First-principles data

Formula	Space group	System	Theory	Result
orthorhombic Li₃Y₄MgSn₄Bi₄	Amm2	-	r2SCAN+rVV10, from the optical spectrum	free-carrier plasma energy 3.89 eV
Na4WO5	P-1	-	r2SCAN	shear modulus 39 GPa; Young modulus 95 GPa
tetragonal In₄Sn	I4/m	-	r2SCAN+rVV10	volume 26.0 A^3/atom
monoclinic MnHg₂In₄Sn₂	P2/m	-	r2SCAN	mass per unit volume 8.41 g/cm3; signed distance to the hull of all other phases (positive above) 44 meV per atom; cohesion energy 2.23 eV per atom; density of states at the Fermi energy 0.40 per eV per atom
rhombohedral SrCu₂Be(10-14)	R-3m	-	r2SCAN	surface energy γ 0.94 J/m2
orthorhombic CdIn₂GeN₄	Pmn2₁	temperature: 300	Boltzmann equation in r2SCAN	r2SCAN direction-averaged lattice thermal conductivity κ_L at 300 K 29.2 W/mK; lowest principal lattice thermal conductivity at 300 K from the phonon Boltzmann equation with r2SCAN force constants 26.36 W/mK; highest-to-lowest directional ratio of lattice thermal conductivity κ_l at 300 K obtained by solving the BTE with r2SCAN force constants 1.16; r2SCAN BTE mode-averaged phonon linewidth normalized by frequency at 300 K 0.53 %; ratio of coherence conductivity κ_c to total lattice thermal conductivity κ_L at 300 K (BTE with the r2SCAN functional) 0.43 %
rhombohedral PbSnTe₂	R-3m	-	AMSET without the carriers' screening of phonons (r2SCAN's bands fitted to HSE06's, with spin-orbit coupling)	AMSET-calculated electron mobility μ_e at 900 K 178 cm²/Vs; peak n-type thermoelectric power factor S²σ at 900 K from AMSET 35.2 μW/(cm K²); Seebeck coefficient calculated with AMSET at 900 K and an electron concentration of 10¹⁹ cm⁻³ -102 μV K⁻¹; ZT at optimal n-type doping (T = 900 K, assumed κ_L) 0.52; μ_e (AMSET, 900 K, second-best axis) 165 cm²/Vs; electron POP scattering rate at 900 K (undoped crystal) 83.6 per ps
orthorhombic CaTaSi₄C₂N₅	Cmc2₁	-	r2SCAN	formation energy per atom -1.02 eV per atom
triclinic KNiO₂	P-1	-	r2SCAN+U	bulk elastic modulus 57 GPa
monoclinic K₁₄TlY₁₀Sc₅S₃₀	C2	-	r2SCAN with the gap of HSE06, with independent particles	thin-film extinction coefficient (k) at λ = 193 nm 1.13; refractive index n of the film at 193 nm 2.21
monoclinic La₂CoIrB₂	P2₁	-	r2SCAN	minimum over directions of the r2SCAN phonon-limited resistivity ρ at 300 K 76.76 uOhm cm; ratio of the largest to the smallest principal resistivity calculated with r2SCAN 2.24; r2SCAN electron-phonon resistivity at 77 K in the Ziman approximation 16.23 uOhm cm; phonon-limited (1/ρ)(dρ/dT) at T = 300 K 0.395 % per K; τ_Drude (300 K, r2SCAN) 20.6 fs; unscreened plasma frequency ω_p from the r²SCAN functional 1.53 eV
tetragonal TaO₂Br	P4/mmm	-	r2SCAN	formation energy per atom -2.48 eV per atom